{"compound": "ordered Hf₀.₅Zr₀.₅O₂", "space_group": "Pc, no. 7", "system": "N–N defect pair (N_O–N_O), polar orthorhombic phase, Hf and Zr in alternate (001) planes, charge -1, spin 1/2, on the O site with 2 Hf and 1 Zr at a mean 2.11 Å and the O site with 2 Hf and 2 Zr at a mean 2.19 Å, about C1 symmetry, nucleus: O with 2 Zr at 2.14 to 2.26 Å and 2 Hf at 2.15 to 2.25 Å, 2.79 Å from the atom with the most spin", "method": "HSE", "remark": "this charge is never the stable one", "integrated p spin density inside the atomic PAW sphere [electrons]": 0.019}
{"compound": "a shorted capacitor of polar (Pca21) Hf0.5Zr0.5O2 (001) between O-ended RuO2(100) electrodes", "system": "8 cation planes thick, ordered alloy, rutile RuO2 strained to fit the film, abrupt single-domain model, polarization counted from cubic fluorite, with 1/2 O added and 1/2 H added for each outermost cation at its top interface, polarized away from the top interface", "method": "PBEsol on r²SCAN+rVV10 geometries", "remark": "not checked against measurements; sensitive to spin; the film became distorted at an interface", "E_⊥ in the film (normal to the film plane, negative if opposing P) [MV/cm]": -8.4}
{"compound": "amorphous In-Zn oxide (In:Zn = 5:1)", "system": "O atom (bonded to 3 In; 1.79 Å from the defect) at interstitial H (charge -1; as a hydroxyl; nearest metals Zn at 2.5 Å, In at 2.6 Å, In at 2.9 Å, In at 2.9 Å and In at 3.0 Å)", "method": "r²SCAN", "remark": "not checked against measurements; a learned potential made the glass; it may ionize in a larger cell; metals trap two of the electrons, and in HSE06 such forms are almost never as stable as charge +1; without the cell's charged background, about 0.2 eV higher per unit of positive charge; with the core hole its sign may differ", "initial-state ΔBE(O 1s) vs. the O mean in the defect-free film [eV]": -0.14, "change in the atom's initial-state O 1s binding energy on introducing the defect [eV]": 0.38}
{"compound": "a-InGaO (In:Ga = 1:5)", "system": "O atom (bonded to 2 In and 1 Ga at 1.85 to 2.27 Å), pristine, quenched model 3", "method": "r²SCAN with semicore states", "remark": "such values missed their lab check; a learned potential made the glass", "¹⁷O quadrupole coupling C_Q (eQV_zz/h) [MHz]": 4.83}
{"compound": "amorphous mixed oxide of indium, gallium and zinc in the atomic proportions 3:1:2", "system": "O atom (neighbours Ga at 1.92 Å (which has 5 O), Zn at 2.07 Å (4 O), In at 2.12 Å (4 O), Zn at 2.25 Å (5 O); 3.31 Å from the defect) at an O vacancy (charge 0; the missing O was bonded to 3 In; nearest metals In at 1.9 Å, In at 1.9 Å, In at 2.3 Å, Zn at 3.5 Å and Zn at 3.5 Å), 1 eV line broadening, absolute energy scale set by the measured peak of ZnO", "method": "LAK with a full core hole on r²SCAN geometries", "remark": "not checked against measurements; a learned potential made the glass", "peak absorption cross section at the oxygen K edge (1st peak out of 4) [Mb]": 0.35, "oxygen K-edge photoabsorption cross section at peak 2 of 4 [Mb]": 1.31, "σ_abs at the 3rd of 4 O K-edge peaks [Mb]": 0.64, "σ_abs at the 4th of 4 O K-edge maxima [Mb]": 0.33}
{"compound": "dissociation of adsorbed RhCl(CO)₂ into adsorbed Rh(CO)₂ and Cl on H-precovered Rh(211) (11.2 H atoms per nm²)", "system": "cell cross-section 1.07 nm^2", "method": "rev-vdW-DF2", "remark": "this method missed its lab check on clean surfaces' barriers; the barrier may be too high, as the path starts above the reactants' lowest state", "energy barrier for the surface reaction from the adsorbed initial state [eV]": 0.45}
{"compound": "OH-terminated bixbyite In₂O₃(111) with a bridging OH density of 3.4 nm⁻²", "system": "surface O atom (bonded to 3 In, and to Ga of the adsorbate; 0.4 Å below the adsorbate-free surface's top heavy atom) beside the adsorbed product of the step O-H* + GaMe3 → O-GaMe2* + CH4, coverage 0.56 × 10¹⁴ cm⁻²", "method": "HSE06 ΔSCF on r²SCAN+rVV10 geometries", "remark": "its lab check passed, but had no case like this; the product may have lower forms", "binding energy E_b of the oxygen 1s level with respect to the vacuum level of the surface without adsorbates (calibrated to one measured line) [eV]": 534.14, "ΔE_B(O 1s) relative to the substrate line [eV]": 0.32}
{"compound": "cubic AlIr", "space_group": "Pm3̄m, no. 221", "system": "Sn diffusion by exchange with a vacancy, initial configuration Sn on Ir site plus V(Ir), ground-state pair has Sn shifted to the Al site", "method": "RPBE on r²SCAN geometries", "remark": "not checked against measurements; a lower resting form in this method isn't counted; may not be converged with the cell's size; the host rearranges differently round the pair and the lone vacancy", "binding energy of the solute–vacancy pair (positive values mean binding) [eV]": 0.14}